Calculated properties

1. niobium tungsten molybdenum carbide (NbW3Mo2C3) (No. 156), neutral interstitial C (C_i), 36-atom supercell, referenced to the pure elements: PBEsol E_f 0.69 eV
2. PtAg2Cu3 (Pmmm), Li substituting for Ag, 1 in 12: WC (remark: doubtful: it includes the strain energy of another functional's geometry) substitution energy E_sub -0.85 eV
3. cadmium mercury zinc sulfide (CdHg2Zn2S5) (No. 160), (11-20) face, d_slab = 4.0 Å: HSE06 calculated minimum direct band gap 2.807 eV
4. Hf4ZnN2S (No. 187), Se atom occupying a N lattice site (Se_N), 1/8 substitution: vdW-DF3-opt1 density of states within about 0.4 eV of the Fermi energy 0.365 states/eV per atom
5. niobium molybdenum sulfide (Nb4MoS10) (No. 160), neutral S vacancy defect (v_S) (site 1 of 10), 45 atoms/cell: r2SCAN+D3(BJ) mean outward relaxation of the nearest neighbours around the defect 0.202 Å, maximum host-atom displacement 0.510 Å
6. TiVRhGa intermetallic (No. 216), Ag atom occupying a Rh lattice site (Ag_Rh), 1/8 substitution: SevenNet-0 (machine-learned potential) substitution energy E_sub 2.07 eV
7. hafnium titanium nitride (Hf2TiN2) (No. 12), (001) face, d_slab = 11.3 Å: HSE06 density of states within about 0.2 eV of the Fermi energy 0.386 states/eV per atom
8. Ag2CdP2S6, isolated sheet: r2SCAN+D4 E_vac − E_CBM 3.83 eV